Simulation summary

We ran RPBE//rev-vdW-DF2 on Ru(cymene)(chd) adsorbed on Ru(10-15) (chd: 1,3-cyclohexadiene, cymene: p-cymene) (remark: the same calculation in rev-vdW-DF2 missed its lab check on binding energies) and found that its free energy of adsorption with harmonic vibrational contributions at 200 °C and 10 Pa is -0.67 eV, its free energy of adsorption with harmonic vibrational contributions at 300 °C and 10 Pa is -0.35 eV and its free energy of adsorption with harmonic vibrational contributions at 400 °C and 10 Pa is -0.04 eV.
We ran CCSD(T)//ωB97X-D3(BJ) on the gas-phase electron–OsCl4 collision process yielding the OsCl3⁺ fragment ion, a neutral Cl atom and 2 free electrons (remark: not checked against measurements; a ground state's spin is unsure) and found that its 0 K thermochemical limit for the reaction is 11.54 eV.